r2SCAN+D4 predicts that GeSb$_2$Te$_4$ in R3m has a formation energy of -0.10 eV per atom. Experiment gives GeSb2Te4 (layered tetradymite-like, R-3m) a formation enthalpy of -79.14 kJ/mol (298 K, silver-saturated, extrapolated from 455-505 K, EMF of galvanic cells).